Computed values

Within DFT (r2SCAN), Hf2ZrGeO8 in P2 is found to have a crystallographic density Dx of 6.863 g/cm3, an average nearest-neighbor distance of 1.971 Å, a unit cell dimension a of 5.514 Å, a b lattice parameter of 5.526 Å, a c of 5.836 Å and a conventional unit cell angle β of 118.0 deg.

ScZn₃ in P6₃/mmc, no. 194 was studied in DFT-PBE, where its crystallographic density Dx equals 6.014 g/cm3, its average nearest-neighbor distance equals 2.761 Å, its unit cell dimension a equals 5.912 Å, its c equals 4.398 Å and its mean Sc-site bond distance (CN = 12) equals 2.894 Å.

manganese monoxide in Pmc2₁, no. 26 was studied in DFT-PBEsol, where its crystallographic density Dx equals 4.831 g/cm3, its average nearest-neighbor distance equals 1.987 Å, its unit cell dimension a equals 3.332 Å, its b lattice parameter equals 5.314 Å and its mean O-site bond distance (CN = 4) equals 2.001 Å. Experimentally, MnO (rocksalt, Fm-3m) has a density of 5.45 g/cm³.

Within DFT-PBEsol, ordered GaSb₀.₇₅As₀.₂₅ in P4̄3m, no. 215 (+1% uniaxial strain along [001]) is found to have a crystallographic density Dx of 5.481 g/cm3, an average nearest-neighbor distance of 2.562 Å, a d_min(Sb–first shell) of 2.635 Å, a maximum first-shell Sb–neighbour separation r_max of 2.637 Å and a mean strain normal to the load axis of -0.316 %.

Within DFT-PBEsol, zinc blende ZnS is found to have a crystallographic density Dx of 4.213 g/cm3, an average nearest-neighbor distance of 2.319 Å, a unit cell dimension a of 5.356 Å and a mean S-site bond distance (CN = 4) of 2.319 Å. In experiments on ZnS (F-43m), the density is 4.04 g/cm³ (blende, granular) and a = 5.4 Å (sphalerite 3C, cubic cell).

ordered Al₁.₅Ga₀.₅Se₃ in R3, no. 146 was studied in DFT-PBEsol, where its crystallographic density Dx equals 5.035 g/cm3, its average nearest-neighbor distance equals 2.518 Å, its unit cell dimension a equals 6.415 Å, its c equals 17.33 Å and its mean Se-site bond distance (CN = 4) equals 2.565 Å.

Al₆C₃As₂ in R3̄m, no. 166 was studied in DFT-PBE, where its crystallographic density Dx equals 3.436 g/cm3, its average nearest-neighbor distance equals 2.131 Å, its unit cell dimension a equals 3.549 Å, its c equals 46.23 Å and its mean As-site bond distance (CN = 4) equals 2.389 Å.

Within PBE+D3(BJ), copper indium oxide in P4mm, no. 99 is found to have a crystallographic density Dx of 7.186 g/cm3, an average nearest-neighbor distance of 2.074 Å, a unit cell dimension a of 3.959 Å, a c of 3.102 Å and a mean In-site bond distance (CN = 4) of 2.337 Å.

PbGe₃SeSTe₂ in Pm, no. 6 was studied in DFT-PBE, where its crystallographic density Dx equals 6.017 g/cm3, its average nearest-neighbor distance equals 2.722 Å, its unit cell dimension a equals 6.126 Å, its b lattice parameter equals 4.159 Å, its c equals 8.617 Å and its conventional unit cell angle β equals 95.88 deg.

Within DFT-PBE, Cs₂RbI₃ in I4/mmm, no. 139 is found to have a crystallographic density Dx of 3.489 g/cm3, an average nearest-neighbor distance of 3.819 Å, a unit cell dimension a of 5.481 Å, a c of 23.19 Å and a mean I-site bond distance (CN = 6) of 3.873 Å.

Within DFT-PBEsol, lithium aluminium hydride in P4̄3m, no. 215 (-0.75% biaxial strain in the (110) plane) is found to have a crystallographic density Dx of 0.986 g/cm3, an average nearest-neighbor distance of 1.662 Å, a d_min(Li–first shell) of 1.832 Å, a maximum first-shell Li–neighbour separation r_max of 1.838 Å and a (110) out-of-plane strain of 0.925 %. In the lab, unstrained LiAlH4 (monoclinic, P21/c) shows a density of 0.917 g/cm³.

Within DFT (LDA), MnNi3 in Pm-3m is found to have a crystallographic density Dx of 9.293 g/cm3, an average nearest-neighbor distance of 2.444 Å, a unit cell dimension a of 3.456 Å and a mean Ni-site bond distance (CN = 12) of 2.444 Å. Experimentally, it has a = 3.58 Å (cP4).

rutile MgF2 in P42/mnm was studied in DFT-PBEsol, where its crystallographic density Dx equals 3.142 g/cm3, its average nearest-neighbor distance equals 1.989 Å, its unit cell dimension a equals 4.637 Å, its c equals 3.063 Å and its mean Mg-site bond distance (CN = 6) equals 1.998 Å. When MgF2 (P42/mnm) is measured, the density is 3.14 g/cm³ (sellaite, calculated from X-ray cell) and a = 4.621 Å (tetragonal).

Within PBE+D3(BJ), Ti₃S₂Se₄ in P3m1, no. 156 is found to have a crystallographic density Dx of 4.902 g/cm3, an average nearest-neighbor distance of 2.481 Å, a unit cell dimension a of 3.437 Å, a c of 17.34 Å and a mean Ti-site bond distance (CN = 6) of 2.498 Å.

nickel antimonide in F4̄3m, no. 216 was studied in DFT (r2SCAN), where its crystallographic density Dx equals 6.638 g/cm3, its average nearest-neighbor distance equals 2.447 Å, its unit cell dimension a equals 5.652 Å and its minimum pair distance r_min around Ni sites equals 2.447 Å. In the lab, NiSb (breithauptite, P63/mmc) shows a density of 8.74 g/cm³ (X-ray density).

Within DFT-PBEsol, Ca3Pb in Pm-3m (+1.6% uniaxial strain along [001]) is found to have a crystallographic density Dx of 4.331 g/cm3, an average nearest-neighbor distance of 3.518 Å, a d_min(Pb–first shell) of 3.518 Å, a maximum first-shell Pb–neighbour separation r_max of 3.552 Å and a mean strain normal to the load axis of -0.349 %.